formula  case  method  remark  dissociation energy at 0 K [eV]
gas-phase dissociation In(acac)3⁻ → In(acac)2 + acac⁻  acac: acetylacetonato  ωB97M-V//ωB97X-D3(BJ)  not checked against measurements  1.32
gas-phase dissociation Ni(CO)3(SMe2)⁻ (in loosely held pieces) → Ni(CO)2(SMe2)⁻ + CO  -  ωB97M-V//ωB97X-D3(BJ)  not checked against measurements; the double hybrid and the other functionals disagree  1.30
unimolecular decomposition SiBr3I⁻ → Br⁻ + SiBr2I in vacuum  -  ωB97M-V//ωB97X-D3(BJ)  not checked against measurements  1.90
gas-phase dissociation GaH(OEt)⁻ → GaH⁻ + OEt  -  ωB97M-V//ωB97X-D3(BJ)  not checked against measurements; a structure keeps a stray imaginary mode  3.72